Calculated properties

| Formula | Space group | Case | Functional | no. of unpaired electrons for defect charge +1 | no. of unpaired electrons for defect charge 0 | no. of unpaired electrons for defect charge -1 |
|---|---|---|---|---|---|---|
| BiInO3 | Pna2_1 | F substituting for O (F_O), Wyckoff position 4a (0.17, 0.16, 0.23) | r2SCAN with HSE06 band edges | 0.00 | 1 | 0.00 |